Computed values

DFT (r2SCAN) gives BeZnSe2 in Pmn21 an atomic volume of 19.8 A^3/atom.
Stillinger-Weber (force field) predicts that Hg3SSe2 in Cc has an atomic volume of 27.1 A^3/atom.
HISS predicts that AuSnSb in F-43m has an atomic volume of 25.9 A^3/atom.
PET-OMat-S (machine-learned potential) gives CaPdAuAg in I-4m2 an atomic volume of 19.2 A^3/atom.
PET-MAD-S 1.6+D3(BJ) (machine-learned potential) gives Al2Se5 in Cc an atomic volume of 25.1 A^3/atom.
PET-MAD-S 1.6 (machine-learned potential) predicts that Mo2As3 in P21/m has an atomic volume of 18.3 A^3/atom.
MACE-MPA-0 (machine-learned potential) gives Cu2SiSe3 in Cmc21 an atomic volume of 21.3 A^3/atom.
DFT (PBEsol) predicts that Ta5Pd in Cmmm has an atomic volume of 17.1 A^3/atom.
DFT (PBEsol) gives Li3Ba3SbBi2 in P-62m an atomic volume of 32.3 A^3/atom.
SevenNet-0 (machine-learned potential) predicts that CaMg5Ga2 in Immm (remark: doubtful: it relaxed to a cell whose proportions differ from the given one's by over 8%) has an atomic volume of 23.3 A^3/atom.
PET-MAD-S 1.6+D3(BJ) (machine-learned potential) predicts that Fr3KBr2Cl2 in Cmmm has an atomic volume of 43.6 A^3/atom.
PET-MAD-S 1.6 (machine-learned potential) predicts that La3InGa in Fmmm has an atomic volume of 29.8 A^3/atom.